DFT results

## post-reaction complex of the gas-phase protolysis PtF₆ + HCl → PtClF₅ + HF, on the triplet surface
ωB97X-D3(BJ) results
excess of spin-up over spin-down electrons on the first reactant's atoms: 1.22